Calculations on the jump of one solute Ni atom into a neighboring W vacancy in W in Im-3m (2.74 Å jump with fractional vector 0.5, 0.5, 0.5) with RPBE (remark: not checked against measurements; not relaxed in its magnetic state) yield a migration barrier of 0.68 eV. Calculations on the vacancy-mediated Cu self-diffusion jump in Al₃Cu₂ in P-3m1 (hop length 2.85 Å, hop vector (0.33, 0.67, 0.32) in units of the lattice vectors a, b, c) with r2SCAN meta-GGA (remark: not checked against measurements; another atom leaves its site on the way; the jump passes through an intermediate minimum) yield a migration barrier of 2.37 eV.